Computed values

Within SevenNet-0 (machine-learned potential), Cs₂FRbTe (space group P4/mmm) is found to have a Hill-averaged shear modulus G_H of 6.00 GPa, a Hill Young's modulus E_H of 15.91 GPa, a second-order elastic constant C11 of 24.68 GPa, a second-order elastic constant C12 of 10.23 GPa, a second-order elastic constant C13 of 10.97 GPa and a second-order elastic constant C33 of 23.07 GPa.

In4Al3NP6 (space group R3m) was studied in hybrid DFT (HSE06), where its electron effective mass equals 0.18 m_e.

Zr3VP4 (space group P3m1) was studied in PET-OMat-S (machine-learned potential), where its Hill-averaged shear modulus G_H equals 78.90 GPa, its Hill Young's modulus E_H equals 198.8 GPa, its second-order elastic constant C11 equals 211.1 GPa, its second-order elastic constant C12 equals 92.65 GPa, its second-order elastic constant C13 equals 101.8 GPa and its second-order elastic constant C33 equals 228.6 GPa.

Cr₂NiPt₅ (space group I4/mmm) was studied in MACE-MPA-0 (machine-learned potential), where its bulk modulus B_0 equals 237 GPa.